Calculated properties

amorphous Ga-Zn oxide (Ga:Zn = 1:1), 36 Zn atoms, defect-free, quenched sample 4 | r2SCAN (remark: not checked against measurements; a learned potential made the glass) | standard deviation over atoms of the initial-state Zn 1s shift: 0.34 eV | lowest initial-state Zn 1s binding-energy shift (relative to their mean): -0.63 eV | highest initial-state Zn 1s binding-energy shift (relative to their mean): 1.06 eV